Computed values

Task: estimate the DFT (LDA) result for K3InBr4 (I4/mmm).
Answer: elastic stiffness constant C44 4.65 GPa, isotropic Poisson ratio (VRH) 0.318, longitudinal sound velocity vl (polycrystalline) 3.255 km/s, polycrystalline transverse sound velocity 1.681 km/s and θD from elastic constants 176.5 K

Task: estimate the SevenNet-l3i5 (machine-learned potential) result for PbTa2V2O11 (R-3m).
Answer: elastic stiffness constant C44 30.29 GPa, isotropic Poisson ratio (VRH) 0.329, longitudinal sound velocity vl (polycrystalline) 4.949 km/s, polycrystalline transverse sound velocity 2.500 km/s and θD from elastic constants 332.6 K

Q: What does PET-OMAD-S (machine-learned potential) give for Ag2Zn2Sn (#127)?
A: The elastic stiffness constant C44 is 24.48 GPa and the isotropic Poisson ratio (VRH) is 0.394.

Task: estimate the SevenNet-l3i5 (machine-learned potential) result for Nb2V2CN3 (#156).
Answer: elastic stiffness constant C44 78.02 GPa, isotropic Poisson ratio (VRH) 0.357, longitudinal sound velocity vl (polycrystalline) 7.984 km/s, polycrystalline transverse sound velocity 3.766 km/s and θD from elastic constants 583.8 K

Q: What does PET-MAD-S 1.6 (machine-learned potential) give for Zr6GaSb2 (#189)?
A: The elastic stiffness constant C44 is 57.38 GPa, the ω_max(Γ) of the simulation cell is 253.1 cm-1, the isotropic Poisson ratio (VRH) is 0.303, the longitudinal sound velocity vl (polycrystalline) is 4.841 km/s, the polycrystalline transverse sound velocity is 2.573 km/s and the θD from elastic constants is 304.5 K.

Q: What does PET-MAD-S 1.6 (machine-learned potential) give for VGaO2 (#166)?
A: The elastic stiffness constant C44 is 116.8 GPa, the isotropic Poisson ratio (VRH) is 0.224, the longitudinal sound velocity vl (polycrystalline) is 7.513 km/s, the polycrystalline transverse sound velocity is 4.479 km/s and the θD from elastic constants is 675.4 K.

Task: estimate the DFT-PBEsol result for LiLaAg2P2 (#164).
Answer: elastic stiffness constant C44 31.20 GPa, isotropic Poisson ratio (VRH) 0.313, longitudinal sound velocity vl (polycrystalline) 4.626 km/s, polycrystalline transverse sound velocity 2.413 km/s and θD from elastic constants 306.0 K

Q: What does SevenNet-0 (machine-learned potential) give for Ba3Ta2O7 (#139)?
A: The elastic stiffness constant C44 is 39.10 GPa and the isotropic Poisson ratio (VRH) is 0.299.

Task: estimate the EAM (force field) result for ZrTi2Fe3 (#123).
Answer: elastic stiffness constant C44 88.91 GPa, isotropic Poisson ratio (VRH) 0.328, longitudinal sound velocity vl (polycrystalline) 5.612 km/s, polycrystalline transverse sound velocity 2.840 km/s and θD from elastic constants 388.2 K

Task: estimate the DFT-HSE06 result for RbLiCdTe2 (#119).
Answer: elastic stiffness constant C44 5.35 GPa, isotropic Poisson ratio (VRH) 0.288, longitudinal sound velocity vl (polycrystalline) 2.577 km/s, polycrystalline transverse sound velocity 1.407 km/s and θD from elastic constants 145.8 K

Task: estimate the EAM (force field) result for Ag2Cu3 (#139).
Answer: elastic stiffness constant C44 62.04 GPa, isotropic Poisson ratio (VRH) 0.391, longitudinal sound velocity vl (polycrystalline) 4.075 km/s, polycrystalline transverse sound velocity 1.727 km/s and θD from elastic constants 239.1 K

Task: estimate the GAM result for Rb3K2CuP2 (R-3m).
Answer: elastic stiffness constant C44 4.93 GPa, isotropic Poisson ratio (VRH) 0.298, longitudinal sound velocity vl (polycrystalline) 3.058 km/s, polycrystalline transverse sound velocity 1.641 km/s and θD from elastic constants 170.6 K